DFT results

| Compound | Symmetry | Theory | Phonon-limited resistivity at 300 K [μΩ cm] |
|---|---|---|---|
| Y2ScGaN | No. 123 | PBEsol | 30.6 |